DFT-r2SCAN run on hexagonal close-packed niobium metal finished: D_calc = 8.339 g/cm³, mean distance to the closest neighbouring atom = 2.854 Å, a-axis lattice constant = 2.854 Å, c-axis lattice parameter = 5.246 Å, ⟨d⟩ from the Nb site to its 12 NNs = 2.976 Å [experiment: Nb (cubic, Im-3m): density 8.57 g/cm³ (298 K)]
rev-vdW-DF2 run on ZrSiC2 in P-6m2, #187 finished: D_calc = 3.845 g/cm³, mean distance to the closest neighbouring atom = 2.003 Å, a-axis lattice constant = 3.469 Å, c-axis lattice parameter = 5.939 Å, ⟨d⟩ from the Zr site to its 3 NNs = 2.003 Å